| Crystal | Case | Theory | Remark | Result |
|---|---|---|---|---|
| clean Si(100)-p(2×2) with buckled dimers | surface Si atom (bonded to 3 Si, and to Cl of the adsorbate; 0.4 Å below the adsorbate-free surface's top heavy atom; one of 2 alike) beside intact adsorbed ZrCl4, adsorption density 0.85 nm⁻² | HSE06 ΔSCF on r²SCAN+rVV10 geometries | its lab check passed, but had no case like this; partly dissociated, with a bond stretched by over 18%; at best metastable, as a reacted form is lower | Si 2p3/2 XPS binding energy referred to the vacuum level of the surface before adsorption and calibrated to a single measured peak 105.38 eV; Si 2p3/2 CLS relative to the substrate component 1.08 eV |
| non-crystalline SiO2 carrying 4.1 Si-CH3 terminations per nm² of surface | surface Si atom (bonded to 3 O and C; 1.6 Å below the surface's top heavy atom; one of 4 alike) | r²SCAN ΔSCF on r²SCAN+rVV10 geometries | its lab check passed, but had no case like this; one small patch, and a learned potential made the glass | silicon 2p3/2 ionisation energy referred to the vacuum level and calibrated against one measured line 107.43 eV; Si 2p3/2 CLS relative to the substrate component -0.66 eV; initial-state contribution to the Si 2p3/2 core-level shift relative to the substrate peak -0.60 eV; final-state relaxation term in BE(Si 2p3/2) − BE(substrate Si 2p3/2) -0.06 eV |